DFT results

* amorphous HfO2 with 6.7 OH per nm², C atom (bonded to 3 H and C; one of 3 alike) of intact adsorbed GaEt3, coverage 0.84 per nm²: PBEsol ΔSCF on r2SCAN+rVV10 geometries (remark: its lab check passed, but had no case like this; one small patch, and a learned potential made the glass) C 1s BE (vs. E_vac of the adsorbate-free surface, one-point calibration to experiment) 288.81 eV